First-principles data

Q: What does SevenNet-0+D3(BJ) (machine-learned potential) give for the Pb_Bi defect (site 1 of 3) in Bi3SbSe3Te3 [P1] (substituted fraction x = 1/9)?
A: The energy of substitution is -0.11 eV.

Task: estimate the DFT (LDA) result for the lithium aluminum gallium carbide Li4AlGa3C4 [P-43m].
Answer: cell volume per atom 9.6 A^3/atom

Q: What does DFT-PBEsol give for the (010) surface plane of magnesium metavanadate (MgV2O6) [C2/m] (thickness t = 6.9 Å) (remark: doubtful: it includes the strain energy of another functional's geometry)?
A: The specific surface energy is 0.48 J/m^2.

Q: What does revPBE give for a neutral Si-on-C antisite in SiC [P63/mmc] (36-atom cell)?
A: The near-Fermi-level density of states (DOS, window half-width ≈ 0.4 eV) is 0.116 states/eV per atom.

Q: What does DFT-PBE give for the Cd5S4Se(11-20) surface [R3m] (thickness t = 6.3 Å)?
A: The specific surface energy is 0.35 J/m^2.

Q: What does DFT-PBEsol give for the (010) surface of CsBaI3 [Pnma] (10.5 Å film)?
A: The ionization potential (IP) is 5.81 eV.

Task: estimate the r2SCAN+D3(BJ)-ATM result for Pt3S2Se4 [C2/m] (remark: doubtful: it relaxed to a cell whose proportions differ from the given one's by over 8%).
Answer: calculated E_g^dir 0.496 eV

Task: estimate the DFT-r2SCAN result for the Sr_Na defect in sodium yttrium sulfide (NaYS2) [R-3m] (substituted fraction x = 1/7).
Answer: energy of substitution -0.77 eV